Computed values

Within RPBE, NZr [Fm-3m] ((110)[1-10] shear test under a steady hydrostatic tensile preload of 2 GPa, otherwise free to deform, stress and strain zeroed after preloading) (remark: not checked against measurements; in r2SCAN an instability sets in before the peak) is found to have a theoretical strength in shear τth (first local maximum of the Cauchy stress) of 21.1 GPa and an engineering shear strain at peak shear stress of 17.5 %.
In2O3 [Ia-3] (bixbyite-type structure, in shear on (011) along [11-1], other stresses relaxed) was studied in HSE06 on r²SCAN geometries (remark: the same calculation in r2SCAN missed its lab check; earlier instabilities weren't tested), where its theoretical shear strength estimated at the r2SCAN peak-stress strain equals 12.5 GPa.
NSc [Fm-3m] ((110)[1-10] shear loading, all other σij = 0) was studied in r2SCAN (remark: this method missed its lab check; in r2SCAN an instability sets in before the peak), where its theoretical strength in shear τth (first local maximum of the Cauchy stress) equals 23.1 GPa and its normalized ideal shear strength τ_max/G equals 0.152.
An ordered alloy with In on 1 of 4 Ga sites in GaN [P63mc] (wurtzite structure, neutral Ga3InN4 cell of symmetry P3m1, In fills whole (0001) planes, in shear on (10-10) along [-12-10], other stresses relaxed) was studied in PBEsol (remark: not checked against measurements; earlier instabilities weren't tested), where its theoretical strength in shear τth (first local maximum of the Cauchy stress) equals 14.9 GPa, its engineering shear strain at peak shear stress equals 26.4 % and its Δτ_ideal/τ_ideal(pure host) equals -22.1 %.
SeZn [F-43m] ((111)[11-2] shear loading, all other σij = 0) was studied in RPBE (remark: the same calculation in r2SCAN missed its lab check; another distortion may set in much earlier), where its theoretical strength in shear τth (first local maximum of the Cauchy stress) equals 4.50 GPa.
BeO [P63mc] (wurtzite structure, in shear on (0001) along [1-100], other stresses relaxed) was studied in r2SCAN (remark: this method missed its lab check), where its theoretical strength in shear τth (first local maximum of the Cauchy stress) equals 27.5 GPa and its normalized ideal shear strength τ_max/G equals 0.187.
Within RPBE, Al2Pt [Fm-3m] (fluorite phase, (001)[110] shear deformation with the remaining strain components free to relax) (remark: the same calculation in r2SCAN missed its lab check; in r2SCAN an instability sets in before the peak; the crystal gives way abruptly) is found to have a theoretical strength in shear τth (first local maximum of the Cauchy stress) of 10.6 GPa.
CZr [Fm-3m] ((001)[110] shear loading, all other σij = 0) was studied in RPBE (remark: the same calculation in r2SCAN missed its lab check), where its theoretical strength in shear τth (first local maximum of the Cauchy stress) equals 25.9 GPa.
Pd2Si [P-62m] (Fe2P-type phase, under pure shear stress on (0001) along [-12-10]) was studied in PBEsol (remark: the same calculation in r2SCAN missed its lab check), where its theoretical strength in shear τth (first local maximum of the Cauchy stress) equals 11.4 GPa.
Within RPBE, CSi [P63mc] (6H structure, (0001)[2-1-10] shear strain applied, other strain components free to relax) (remark: the same calculation in r2SCAN missed its lab check) is found to have a theoretical strength in shear τth (first local maximum of the Cauchy stress) of 30.5 GPa.
Co [P63/mmc] ((10-10)[0001] shear loading, all other σij = 0) was studied in RPBE (remark: the same calculation in PBEsol missed its lab check), where its theoretical strength in shear τth (first local maximum of the Cauchy stress) equals 5.80 GPa.
O2Zr [Pca21] (polar orthorhombic, axes b < c < a, shear on the (001) plane along [010], other stress components relaxed) was studied in r2SCAN (remark: this method missed its lab check; the crystal gives way abruptly), where its theoretical strength in shear τth (first local maximum of the Cauchy stress) equals 7.40 GPa.